Task: estimate the r²SCAN+rVV10//rev-vdW-DF2 result for cyclo[C(CH2CH3)(O)CHCHCHCH]_ad → CH3CH2C(O)CHCHCHCH_ad on the (0001) surface of Ru (remark: not checked against measurements).
Answer: energy of reaction with all species adsorbed separately -0.76 eV

Q: What does r²SCAN+rVV10//rev-vdW-DF2 give for the reaction CH3N(CH2)CH2C(CH2)O* + O* → CH2N(CH2)CH2C(CH2)O* + OH* on Cu(111) (remark: not checked against measurements)?
A: The energy of reaction with all species adsorbed separately is 0.23 eV.

Q: What does optB88-vdW//rev-vdW-DF2 give for the reaction CH3Br* → CH3* + Br* on Mo(111) (remark: not checked against measurements)?
A: The energy of reaction with all species adsorbed separately is -2.40 eV.

Q: What does r²SCAN+rVV10//rev-vdW-DF2 give for Rh(111): Rh(CH3NC(CH3)NCH2)(CO)2* -> Rh(CO)2* + CH3NC(CH3)NCH2* (remark: this method puts whole depositions too far uphill; a bond is so stretched that an adsorbate may be little more than its pieces; a ligand is bound by another atom than usual; the slab's lower magnetic state isn't used)?
A: The energy of reaction with all species adsorbed separately is -0.20 eV.

Q: What does RPBE//rev-vdW-DF2 give for decomposition of adsorbed AlH(CH3)2 to adsorbed AlH(CH3) and adsorbed CH3 on Al/Sc-terminated Al3Sc(111) (remark: this method puts whole depositions too far uphill)?
A: The energy of reaction with all species adsorbed separately is -0.15 eV.

Q: What does r²SCAN+rVV10//rev-vdW-DF2 give for the reaction AlH2(Me-amd)* → AlH(Me-amd)* + H* on Al-terminated θ-CuAl2(001) (Me-amd: N,N'-dimethylacetamidinate) (remark: this method puts whole depositions too far uphill)?
A: The energy of reaction with all species adsorbed separately is 0.65 eV.

Q: What does optB88-vdW//rev-vdW-DF2 give for the reaction Ir(Me-amd)(CO)2* → Ir(Me-amd)(CO)* + CO* on Si-terminated IrSi(011) (axes b < a < c) (Me-amd: N,N'-dimethylacetamidinate) (remark: this method puts whole depositions too far uphill)?
A: The energy of reaction with all species adsorbed separately is -0.36 eV.

Task: estimate the HSE06-D3(BJ)//r²SCAN+rVV10 result for the reaction O-H* + Hf(NO3)4 → O-Hf(NO3)3* + HNO3 on amorphous HfO2 with 6.7 OH per nm² (1.19 nm² cell) (remark: not checked against measurements; one patch of a glass that a learned potential made).
Answer: energy of the adsorbed products relative to the separated reactants -1.69 eV, overall energy change of reaction from isolated reactants to isolated products -1.43 eV and by-product desorption energy 0.26 eV

Task: estimate the optB88-vdW//rev-vdW-DF2 result for the reaction CHCCHCC* → CCCHCC* + H* on Sc/Si-terminated ScSi(010) (axes c < a < b) (remark: not checked against measurements).
Answer: energy of reaction with all species adsorbed separately 0.01 eV

Q: What does rev-vdW-DF2//r²SCAN+rVV10 give for the reaction [C2H3O2]* + Hf(MeCp)2Me2 → Me* + [C2H3O2]Hf(MeCp)2Me (Hf(MeCp)2Me2 = dimethylbis(methylcyclopentadienyl)hafnium) at a full inhibitor layer of acetic acid (bound by AcOH + NH2* → C2H3O2* + NH3; 4.3 per nm²) on NH2/NH-terminated amorphous Si3N4 (4.3 NH2/nm², 4.3 NH/nm²) (1.16 nm² supercell) (remark: not checked against measurements; its edge-sharing tetrahedra may be unusually reactive; one patch of a glass that a learned potential made; the slab has a lower form)?
A: The energy of the adsorbed products relative to the separated reactants is -1.54 eV and the overall energy change of reaction from isolated reactants to isolated products is -0.75 eV.

Q: What does r²SCAN+rVV10 give for the reaction Si-Si + HCl → Si-Cl + H-Si of one molecule with one Si-Si bond in amorphous hydrogenated silicon carbide (a-SiC:H) containing 42 at.% hydrogen (Si40C44H60 model) (averaged over 3 representative bonds) (remark: this method missed its lab check on reaction energies; the glass is a bond-switching model; many such bonds gave no path)?
A: The net reaction energy E_rxn (reference: molecule in vacuum and empty glass matrix, negative values favorable) is 0.10 eV.

Task: estimate the rev-vdW-DF2 result for C2H2(ads) → 2 CH(ads) on Ir(111) with 16.5 preadsorbed Si atoms per nm² (surface cell area 1.03 nm²) (remark: not checked against measurements; the surface itself rearranges; the layer rearranges into a lower form than its reference; the layer has a lower arrangement that the search missed; the layer is metastable).
Answer: energy of reaction with all species adsorbed separately -1.26 eV

Q: What does r²SCAN+rVV10//rev-vdW-DF2 give for the surface reaction HCO_ads → CO_ads + H_ads on tetragonal MoSi2(110) terminated by both Mo and Si atoms (remark: not checked against measurements)?
A: The energy of reaction with all species adsorbed separately is -0.02 eV.

Q: What does r²SCAN+rVV10 give for the reaction Ge2H5* → GeH2* + GeH3* (decomposition of an adsorbed fragment; the group's GeH3 moves to a surface Si atom that is two bonds from its site, and its Ge atom bonds to a surface Si atom that is three or more bonds from its site) at the two atoms of one dimer (Si-Ge2H5 and Si-H) on Si(001) 2×1 surface without co-adsorbates (2.36 nm² surface cell) (remark: not checked against measurements; the surface rearranged as it relaxed)?
A: The reaction energy to the product at the most stable site found is -0.83 eV.

Task: estimate the r²SCAN on r²SCAN+rVV10 geometries result for the reaction Si-C + H2O → Si-OH + H-C of one molecule with one Si-C bond in non-crystalline SiBCN with 8 atom % H (represented by Si28B24N54C8H10) (for cleavage of one typical Si–C bond of length 2.01 Å, Si center bound to 2 N and 2 C, departing C bound to 4 Si, angles at C of 91°, 115° and 117° to the bond) (remark: the same calculation in r2SCAN+rVV10 missed its lab check on reaction energies; the glass is a bond-switching model; other bonds change too; this glass's gap and easiest reactions may be those of defects).
Answer: net reaction energy E_rxn (reference: molecule in vacuum and empty glass matrix, negative values favorable) 1.45 eV

Task: estimate the RPBE//r²SCAN+rVV10 result for the reaction Mo(NMe2)4 → C8H23MoN4* + H* (by C-H scission; Mo(NMe2)4 = tetrakis(dimethylamido)molybdenum) on bare C54-TiSi2(001) (1.57 nm² cell) (remark: not checked against measurements; other bonds change too; the slab has a lower form).
Answer: energy of the adsorbed products relative to the separated reactants -0.33 eV